Computed values

Compound, Case, Theory, Remark, Cross section at the 1st of 3 maxima in the O K-edge NEXAFS spectrum [Mb], Oxygen K-edge photoabsorption cross section at peak 2 of 3 [Mb], Absolute height of the 3rd of 3 oxygen K-edge absorption peaks [Mb]
reduced-density amorphous InGaZnO4 (ρ = 5.24 g cm⁻³), "O atom (of a hydroxyl; neighbours Zn at 2.20 Å (which has 4 O), In at 2.21 Å (5 O), In at 2.26 Å (5 O); H at 0.975 Å; 0.97 Å from the defect) at interstitial H (charge +1; as a hydroxyl; nearest metals Zn at 2.6 Å, In at 2.6 Å, In at 2.7 Å, Zn at 2.9 Å and Zn at 3.1 Å), spectral broadening 1 eV, measured ZnO peak used as the energy calibration standard", r2SCAN with half a core hole, not checked against measurements; a learned potential made the glass, 0.86, 1.19, 1.38